{"formula": "Y2Al3BN6", "sg": "P3m1", "case": "using the Sc2Al3BN6 cell parameters", "xc": "RPBE", "hole eff. mass (directional harmonic avg.) [m0]": 0.786}
{"formula": "CrSiTe3", "case": "sheet", "xc": "PBEsol", "hole eff. mass (directional harmonic avg.) [m0]": 0.262, "largest on-site spin moment [μB]": 3.005}
{"formula": "GaScAl2O6", "sg": "R3", "xc": "PBE", "hole eff. mass (directional harmonic avg.) [m0]": 1.706}
{"formula": "MgCd3O4", "sg": "P-43m", "xc": "PBEsol", "remark": "doubtful", "hole eff. mass (directional harmonic avg.) [m0]": 2.401}
{"formula": "Mg3Zn2CdS3Se3", "sg": "P31m", "case": "uniaxial strain ε = +2.4% along [0001]", "xc": "PBEsol", "hole eff. mass (directional harmonic avg.) [m0]": 0.335, "E(ε) − E(0) [meV atom⁻¹]": 2.858, "stress along the uniaxial loading direction (positive for tension) [GPa]": 1.679}
{"formula": "NaNbS2", "sg": "P63/mmc", "case": "-1.5% biaxial strain in the (10-10) plane", "xc": "PBE", "hole eff. mass (directional harmonic avg.) [m0]": 0.642, "E(ε) − E(0) [meV atom⁻¹]": 4.698, "half-trace of the in-plane stress tensor (compression negative) [GPa]": -2.606}
{"formula": "W4SeS7", "sg": "Cm", "case": "(100) in-plane biaxial strain of -3%", "xc": "PBE+D3(BJ)", "hole eff. mass (directional harmonic avg.) [m0]": 0.821, "E(ε) − E(0) [meV atom⁻¹]": 31.51, "half-trace of the in-plane stress tensor (compression negative) [GPa]": -9.871}
{"formula": "Na3WN3", "sg": "Cc", "case": "(010) in-plane biaxial strain of +1%", "xc": "PBEsol", "remark": "doubtful", "hole eff. mass (directional harmonic avg.) [m0]": 3.200}
{"formula": "33R-SiC", "sg": "R3m", "case": "-3% uniaxial strain along [1-100]", "measured": "SiC (6H, P63mc): hole mass 1 m_e (p-type, Hall measurements)", "xc": "mBJ", "hole eff. mass (directional harmonic avg.) [m0]": 0.646}
{"formula": "AlSb (aluminium antimonide)", "case": "uniaxial strain ε = +0.5% along [111]", "measured": "unstrained AlSb (F-43m): hole mass 0.4 m_e", "xc": "PBEsol", "hole eff. mass (directional harmonic avg.) [m0]": 0.172, "E(ε) − E(0) [meV atom⁻¹]": 0.198, "stress along the uniaxial loading direction (positive for tension) [GPa]": 0.448}
{"formula": "ZrGeSi4N8", "sg": "Pm", "xc": "PBE", "hole eff. mass (directional harmonic avg.) [m0]": 1.242}
{"formula": "Pb2SnTiO6", "sg": "P4/mmm", "xc": "r²SCAN+rVV10", "hole eff. mass (directional harmonic avg.) [m0]": 0.499}